PBEsol predicts that PtCu (C2) (-2.4% biaxial strain in the (100) plane) has a strain energy E_s of 21.08 meV atom⁻¹ and an average of the two in-plane principal stresses (tension taken as positive) of -10.84 GPa.
SevenNet-0 (machine-learned potential) gives Pb2Sc2O5 (P4/mmm, No. 123) a single-crystal elastic constant C11 of 108.5 GPa, a single-crystal elastic constant C12 of 196.8 GPa, a single-crystal elastic constant C13 of 73.59 GPa, a single-crystal elastic constant C33 of 136.3 GPa and a single-crystal elastic constant C44 of 30.86 GPa.
LDA predicts that UPd2Pb2 (I4/mmm) has an electronic density of states near the Fermi level (within about 0.4 eV) of 2.024 states/eV per atom and a largest local spin magnetic moment μ_spin of 2.559 μ_B.
TASK gives LaBi2O4Cl (P4/mmm, No. 123) a directional harmonic mean hole mass ⟨1/m_h*⟩⁻¹ of 1.134 m_e and a median optical transition energy of 7.919 eV.
WC predicts that pyrite-type lead dioxide (Pa-3, No. 205) (under biaxial strain of +1% in the (001) plane) has a strain energy E_s of 1.474 meV atom⁻¹ and an average of the two in-plane principal stresses (tension taken as positive) of 1.759 GPa.
optB88-vdW gives Y3TiCo8 (R3m, No. 160) (remark: doubtful: it includes the strain energy of another functional's geometry) a heat of formation of -0.24 eV atom⁻¹.
GAM gives NbNi4Co (F-43m, No. 216) an electronic density of states near the Fermi level (within about 0.2 eV) of 1.052 states/eV per atom, a spin polarisation near the Fermi level of -54.35 % and a largest local spin magnetic moment μ_spin of 1.771 μ_B.
HSE06 predicts that In2Sb2Se3Te3 (Imm2, No. 44) has a calculated bandgap energy of 0.00 eV.